Simulation summary

We ran r2SCAN on Ti2V (space group P21/m) and found that its occupation n_3d per Ti atom is 3.0, its occupied Ti 3d band center relative to the Fermi level is -1.31 eV, its occupation n_3d per V atom is 3.9 and its occupied V 3d band center relative to the Fermi level is -1.40 eV.
We ran r2SCAN on scandium ruthenium germanide (Sc2RuGe) (space group P4/mmm) and found that its occupation n_3d per Sc atom is 1.9, its occupied Sc 3d band center relative to the Fermi level is -2.24 eV, its occupation n_4d per Ru atom is 7.5, its occupied Ru 4d band center relative to the Fermi level is -2.22 eV, its occupation n_4s per Ge atom is 1.5 and its occupied Ge 4s band center relative to the Fermi level is -8.98 eV.
We ran r²SCAN+rVV10 on rubidium platinum uranium selenide (Rb2Pt3USe6) (space group Fmmm) and found that its nearest-neighbour Pt–Se distance is 2.46 Å, its nearest-neighbour U–Se distance is 2.84 Å and its nearest-neighbour Rb–Se distance is 3.34 Å.
When Ta5W3 intermetallic (space group P4/mmm) is calculated with r2SCAN, the ε2 at 3 eV excluding the intraband (Drude) term is 17 and the ε2 at 5 eV excluding the intraband (Drude) term is 18.
We ran r²SCAN+rVV10 on YScAsTe (space group R3m) and found that its elastic tensor component C11 is 134 GPa, its elastic tensor component C12 is 44.3 GPa, its elastic tensor component C13 is 48.3 GPa, its elastic tensor component C33 is 149 GPa, its elastic tensor component C44 is 60.0 GPa and its elastic tensor component C14 is -6.3 GPa.
We ran r²SCAN+rVV10 on LaSnBi3 intermetallic (space group Pbcm) and found that its Vzz(La) is -1.79 ×10²¹ V/m², its EFG asymmetry (La) is 0.87, its magnitude of the La quadrupole coupling constant is 8.91 MHz, its position of the highest-frequency peak in the lanthanum NQR spectrum is 1.76 MHz, its Vzz(Sn) is -7.31 ×10²¹ V/m² and its EFG asymmetry (Sn) is 0.88.
When RuPdAl2 intermetallic (space group P4/mmm) is calculated with r2SCAN, the Vzz(Ru) is 4.37 ×10²¹ V/m², the EFG asymmetry (Ru) is 0.00, the magnitude of the Ru quadrupole coupling constant is 48.6 MHz, the position of the highest-frequency peak in the ruthenium NQR spectrum is 14.6 MHz, the Vzz(Pd) is -6.57 ×10²¹ V/m² and the EFG asymmetry (Pd) is 0.00.
When YGa intermetallic (space group Cmcm) is calculated with r2SCAN, the elastic tensor component C11 is 116 GPa, the elastic tensor component C12 is 43.6 GPa, the elastic tensor component C13 is 52.3 GPa, the elastic tensor component C22 is 144 GPa, the elastic tensor component C23 is 33.9 GPa and the elastic tensor component C33 is 130 GPa.
We ran r²SCAN+rVV10 on Tl2PuSbTe4 (space group P2/m) and found that its effective mass of electrons along the crystallographic b axis is 3.0 m₀, its conduction-band effective mass at 12° from [101] is 5.8 m₀ and its conduction-band effective mass at 16° from [10−1] is 11 m₀.
When LaCo2P2 (space group P4/nmm) is calculated with r2SCAN, the occupied P 3p band center relative to the Fermi level is -4.23 eV.
We ran r2SCAN on Ir-193 Moessbauer spectrometry of lanthanum iron iridium phosphide (La2FeIr4P3) (space group P-4m2) and found that its mean isomer shift δ with respect to metallic iridium is -0.08 mm/s.
We ran r²SCAN+rVV10 on nickel manganese sulfide (Ni2MnS6) (space group C2/m) and found that its bulk modulus is 42 GPa.